At the r2SCAN level, Mg4Pd15Sb (P4/mmm) shows an interband contribution to ε2 at 3 eV of 11 and an interband contribution to ε2 at 5 eV of 5.1.
According to r2SCAN, rhombohedral Zr₃NbC₄ (zirconium niobium carbide) (R-3m) has a ⟨ε2^inter⟩ (800–2500 nm) of 17.